Computed values

With BLYP+D3(BJ), we obtain for the ordered RbMg0.5Cd0.5F3(110) surface (Fm-3m) (slab thickness = 9.0 Å) (remark: doubtful: it includes the strain energy of another functional's geometry) a surface energy of 1.21 J/m².